DFT results

crystal; space group; theory; hole effective mass mh* harmonically averaged over directions [m0]
NbBiO₄; I4₁/amd, no. 141; LDA+U; 0.631